## Sr2PdAu3 in Pmm2, orthorhombic
DFT-r2SCAN results
spectral reflectance R(λ) at 450 nm: 37 %
spectral reflectance R(λ) at 550 nm: 41 %
spectral reflectance R(λ) at 633 nm: 41 %
spectral reflectance R(λ) at 650 nm: 41 %

## MnFePt2 in P4/mmm, tetragonal
DFT-r2SCAN results
Mn 3d orbital occupancy per atom: 5.5
Mn 3d-band center vs. E_F (occupied states): -3.27 eV
Fe 3d orbital occupancy per atom: 6.5
Fe 3d-band center vs. E_F (occupied states): -3.44 eV
Pt 5d orbital occupancy per atom: 9.1
Pt 5d-band center vs. E_F (occupied states): -3.76 eV

## L12 TiPd3
DFT-r2SCAN results
shear modulus of elasticity: 93.0 GPa
elastic modulus (E): 241 GPa
Poisson ratio: 0.30
density: 10.3 g/cm^3
incompressibility K: 199 GPa
Ranganathan–Ostoja-Starzewski anisotropy index: 0.41

## SrHgTc2O8 in P-3m1, trigonal
r²SCAN+rVV10 results
heat of formation: -1.73 eV/atom

## Zn4InSn in F-43m, cubic
DFT-r2SCAN results
electronic DOS at the Fermi energy: 0.39 per eV per atom

## C10H9BrClNO2 in P2_1, monoclinic
r²SCAN+rVV10 results
dE_g/dP: -94.6 meV/GPa
theoretical ∂E_g/∂(ln V): 1.50 eV
theoretical dE_g^dir/d ln V: 1.50 eV
incompressibility K: 15.8 GPa

## Ag6AuIn in P4/mmm, tetragonal
DFT-r2SCAN results
Ag 4d orbital occupancy per atom: 9.8
Ag 4d-band center vs. E_F (occupied states): -4.93 eV
Au 5d orbital occupancy per atom: 9.8
Au 5d-band center vs. E_F (occupied states): -4.31 eV
In 5s orbital occupancy per atom: 1.4
In 5s-band center vs. E_F (occupied states): -5.94 eV

## fergusonite GdTaO4 in C2/c, monoclinic
DFT-r2SCAN results
absolute value of eQV_zz/h at the tantalum nucleus: 1978 MHz
Ta NQR frequency ν_NQR (highest line): 423 MHz

## Ca2In2O5 in Pnma, orthorhombic
DFT-r2SCAN results
mean Bader effective charge Q_B of Ca: 1.58 e
mean Bader effective charge Q_B of In: 1.86 e
mean Bader effective charge Q_B of O: -1.38 e

## Zr4W2Ga3C3 in C2/c
DFT-r2SCAN results
heat of formation: -0.65 eV/atom

## C12H10Cl2CuN2O5 in P-1, triclinic
r²SCAN+rVV10 results
conduction-band density-of-states effective mass: 12 m_0
effective conduction band density of states (300 K): 1e+21 cm^-3
separation between the lowest conduction band and the next one of the same spin: 0.03 eV
separation between E_c↑ and E_c↓: 0.32 eV
valence band DOS mass: 11 m_0
N_v at 300 K: 8.7e+20 cm^-3

## MoTeSe in P-6m2, hexagonal
r²SCAN+rVV10 results
mean atomic volume: 23.0 Å³/atom

## Ba5Bi3O in I4/mcm
r²SCAN+rVV10 results
C11: 55.0 GPa
C12: 11.9 GPa
C13: 20.2 GPa
C33: 45.0 GPa
C44: 25.0 GPa
C66: 19.6 GPa

## NH4V3O7 in P-1, triclinic
r²SCAN+U+rVV10 results
O 2p orbital occupancy per atom: 4.8
VBM-referenced center of mass of the occupied O 2p partial DOS: -4.22 eV

## HfZrRhCu in Amm2, orthorhombic
DFT-r2SCAN results
mean Bader effective charge Q_B of Hf: 1.53 e
mean Bader effective charge Q_B of Zr: 1.50 e
mean Bader effective charge Q_B of Rh: -1.80 e
mean Bader effective charge Q_B of Cu: -1.23 e

## Ba8RhN2 in C2/m
r²SCAN+rVV10 results
magnetization: 0.013 T
P(E_F): -5 %